Task: estimate the r2SCAN result for Fe6Ge2P (P-62m).
Answer: CIE L* 81, CIELAB a* -1, CIELAB yellow-blue coordinate b* 7 and C* 7

Task: estimate the r2SCAN+rVV10 result for PdY4Te2Se (P2/m).
Answer: CIE L* 57, CIELAB a* 4, CIELAB yellow-blue coordinate b* -7 and C* 8

Q: What does r2SCAN give for Al4Pt4Ca3 (I-43m)?
A: The CIE L* is 84, the CIELAB a* is -3, the CIELAB yellow-blue coordinate b* is 14 and the C* is 14.

Task: estimate the r2SCAN result for Zn2Pt3Mg (P4/mmm).
Answer: CIE L* 81, CIELAB a* 0.00, CIELAB yellow-blue coordinate b* 5 and C* 5

Task: estimate the r2SCAN result for In2Au10Sr (Fmmm).
Answer: CIE L* 89, CIELAB a* -3, CIELAB yellow-blue coordinate b* 11 and C* 11

Task: estimate the r2SCAN+rVV10 result for MoWTe2S2 (P-6m2).
Answer: CIE L* 69, CIELAB a* 2, CIELAB yellow-blue coordinate b* -1 and C* 2

Task: estimate the r2SCAN result for AgRhSrP (P4/nmm).
Answer: CIE L* 72, CIELAB a* 1, CIELAB yellow-blue coordinate b* 6 and C* 6

Task: estimate the r2SCAN result for CoFe7 (Im-3m).
Answer: CIE L* 77, CIELAB a* 1, CIELAB yellow-blue coordinate b* 0.00 and C* 1